Computed values

According to PET-OMat-S (machine-learned potential), B4NAs3 (Pmm2) (remark: without LO-TO splitting) has a highest phonon wavenumber at q = 0 (without LO–TO splitting) of 853 1/cm. According to PBEsol, Zn2Cd4SeTe5 (P3m1) ((0001) biaxial strain, ε = -3%) (remark: without LO-TO splitting) has a highest phonon wavenumber at q = 0 (without LO–TO splitting) of 221 1/cm. At the HSE06+D3(BJ) level, AsOF (Pna21) (remark: without LO-TO splitting) shows a highest phonon wavenumber at q = 0 (without LO–TO splitting) of 834 1/cm. According to PET-OMat-S (machine-learned potential), Nb2CN (P3m1) (remark: without LO-TO splitting) has a highest phonon wavenumber at q = 0 (without LO–TO splitting) of 600 1/cm.